Calculated properties

PBEsol ΔSCF on r2SCAN+rVV10 geometries predicts that a surface Ta atom (bonded to H and 10 Ta; level with the adsorbate-free surface's top heavy atom) beside the adsorbed product of the step Hf(NMe2)4 → Hf(NMe2)3* + NMe2* on clean (110) surface of tantalum (adsorbed at a surface density of 0.81 × 10¹⁴ per cm²) (remark: its lab check passed, but had no case like this; the product may have lower forms) has a Ta 4f7/2 binding energy (referenced to the Fermi level, calibrated to one measured line) of 21.90 eV and a binding energy offset of the tantalum 4f7/2 photoemission peak from the substrate's own peak of 0.33 eV.